First-principles data

At the PBE level, the (11-20) facet of CuGaPCl (R3m) (7.7 Å thin film) shows a mean nearest-neighbour distance of 2.242 Å, a film thickness t from the outermost nuclear positions of 6.527 Å and a minimum nearest-neighbour distance of 2.191 Å. According to PBEsol, the (10-10) facet of TiN (P6_3/mmc) (7.6 Å thin film) has a mean nearest-neighbour distance of 2.049 Å, a film thickness t from the outermost nuclear positions of 6.208 Å and a minimum nearest-neighbour distance of 2.011 Å. At the PBEsol level, the (001) facet of W2MoSiGe5 (C2) (13.5 Å thin film) shows a mean nearest-neighbour distance of 2.527 Å, a film thickness t from the outermost nuclear positions of 11.56 Å and a minimum nearest-neighbour distance of 2.416 Å. At the PBE level, the (001) facet of Co (Fd-3m) (4.3 Å thin film) shows a mean nearest-neighbour distance of 2.288 Å, a film thickness t from the outermost nuclear positions of 3.231 Å and a minimum nearest-neighbour distance of 2.205 Å. According to PBE, the (11-20) surface of CdZnS2 (R3m) (6.0 Å film) has a mean nearest-neighbour distance of 2.356 Å, a film thickness t from the outermost nuclear positions of 4.457 Å and a minimum nearest-neighbour distance of 2.277 Å. At the LDA level, the (100) surface of TaW (Cmmm) (11.1 Å film) shows a mean nearest-neighbour distance of 2.674 Å, a film thickness t from the outermost nuclear positions of 9.426 Å and a minimum nearest-neighbour distance of 2.602 Å. According to PBE, the (100) facet of HfZrSi4 (Pmma) (5.5 Å thin film) has a mean nearest-neighbour distance of 2.542 Å, a film thickness t from the outermost nuclear positions of 3.878 Å and a minimum nearest-neighbour distance of 2.373 Å. According to r2SCAN, the (010) facet of YSc2In2N5 (Imm2) (9.2 Å thin film) has a mean nearest-neighbour distance of 2.263 Å, a film thickness t from the outermost nuclear positions of 7.153 Å and a minimum nearest-neighbour distance of 2.168 Å. According to PBE, the (010) facet of HfTiSi2 (Pmc2_1) (5.1 Å thin film) has a mean nearest-neighbour distance of 2.517 Å, a film thickness t from the outermost nuclear positions of 4.272 Å and a minimum nearest-neighbour distance of 2.393 Å. According to rev-vdW-DF2, an atomically thin sheet of CrNbSe4 (P2/m) (thickness of 2 layers) has a mean nearest-neighbour distance of 2.512 Å, a separation of the outermost nuclei along the surface normal of 9.349 Å and a mean layer spacing of 6.143 Å. At the PBE+D3(BJ) level, an atomically thin sheet of Zn2NCl (P3m1) (thickness of 3 layers) shows a mean nearest-neighbour distance of 2.054 Å, a separation of the outermost nuclei along the surface normal of 16.51 Å and a mean layer spacing of 6.493 Å. At the PBEsol level, the (11-20) facet of B2CS (R3m) (4.3 Å thin film) shows a mean nearest-neighbour distance of 1.625 Å, a film thickness t from the outermost nuclear positions of 3.312 Å and a minimum nearest-neighbour distance of 1.485 Å. At the PBE level, the (10-10) facet of Zr3Te2S (R32) (5.5 Å thin film) shows a mean nearest-neighbour distance of 2.697 Å, a film thickness t from the outermost nuclear positions of 4.760 Å and a minimum nearest-neighbour distance of 2.522 Å. At the PBE+D3(BJ) level, an atomically thin sheet of WSSe (R3m) (thickness of 4 layers) shows a mean nearest-neighbour distance of 2.454 Å, a separation of the outermost nuclei along the surface normal of 21.96 Å and a mean layer spacing of 6.231 Å. At the PBE+D3(BJ) level, an atomically thin sheet of In2SeS (R3m) (thickness of 4 layers) shows a mean nearest-neighbour distance of 2.593 Å, a separation of the outermost nuclei along the surface normal of 29.82 Å and a mean layer spacing of 8.182 Å. According to PBE+D3(BJ), a sheet of WMoSSe3 (Pmn21) (3 layers) has a mean nearest-neighbour distance of 2.469 Å, a separation of the outermost nuclei along the surface normal of 16.07 Å and a mean layer spacing of 6.332 Å. At the PBE level, the (001) facet of α-LiErO2 (7.8 Å thin film) shows a mean nearest-neighbour distance of 2.221 Å, a film thickness t from the outermost nuclear positions of 5.728 Å and a minimum nearest-neighbour distance of 2.214 Å. According to PBE, the (110) facet of WMo3 (P4/mmm) (6.7 Å thin film) has a mean nearest-neighbour distance of 2.675 Å, a film thickness t from the outermost nuclear positions of 4.349 Å and a minimum nearest-neighbour distance of 2.658 Å. According to PBEsol, a film with its surfaces parallel to the (11-20) planes of InGaSb2 (roughly 9 Å in thickness, outermost Sb sites occupied by As) has a mean nearest-neighbour distance of 2.590 Å, a separation of the outermost nuclei along the surface normal of 7.018 Å and a d_NN between a substituted site and the rest of the film of 2.419 Å. At the PBEsol level, the (11-20) facet of CoAgCu2 (P-6m2) (6.5 Å thin film) shows a mean nearest-neighbour distance of 2.443 Å, a film thickness t from the outermost nuclear positions of 5.787 Å and a minimum nearest-neighbour distance of 2.205 Å. At the r2SCAN level, the (10-10) facet of wurtzite CdTe (15.9 Å thin film) shows a mean nearest-neighbour distance of 2.803 Å, a film thickness t from the outermost nuclear positions of 13.90 Å and a minimum nearest-neighbour distance of 2.719 Å. At the PBEsol level, the (110) surface of L10 NiPd (P4/mmm) (7.5 Å film) shows a mean nearest-neighbour distance of 2.526 Å, a film thickness t from the outermost nuclear positions of 5.729 Å and a minimum nearest-neighbour distance of 2.485 Å. At the PBE level, the (110) facet of CuAu-type NiPt (3.8 Å thin film) shows a mean nearest-neighbour distance of 2.550 Å, a film thickness t from the outermost nuclear positions of 1.878 Å and a minimum nearest-neighbour distance of 2.550 Å. At the PBE level, the (11-20) facet of ZrMoN2 (P-6m2) (7.5 Å thin film) shows a mean nearest-neighbour distance of 2.110 Å, a film thickness t from the outermost nuclear positions of 6.148 Å and a minimum nearest-neighbour distance of 2.023 Å.